Calculated properties

* HfO2 (hafnium oxide), recoil event initiated on the oxygen sublattice, monoclinic baddeleyite structure, axes a < b < c, β = 99°, bonded to 3 Hf, 192-atom cell at 0 K, kicked about 3° off the line of one of its bonds, towards that neighbour, 3° from pointing at a bonded neighbour, 68° from the c axis, on a line that passes 0.1 Å from the Hf atom 2.0 Å ahead, one trajectory after a recoil of 35.7 eV: r2SCAN molecular dynamics (remark: the pseudopotentials are a few % off in the closest collision) PE at 311.65 fs, referenced to the perfect lattice 14.79 eV, PE at 469.15 fs, referenced to the perfect lattice 11.58 eV, PE at 701.64 fs, referenced to the perfect lattice 8.85 eV
* Si (silicon) (Fd-3m), recoil event initiated on the silicon sublattice, bonded to 4 Si, 144-atom cell at 0 K, kicked about 3° off [311], 32° from pointing at a bonded neighbour, on a line that passes 1.2 Å from the Si atom 2.0 Å ahead, one trajectory after a recoil of 11.9 eV: HSE06 on r2SCAN geometries (remark: not checked against measurements) highest potential energy of any trajectory frame, referenced to the ideal crystal 11.10 eV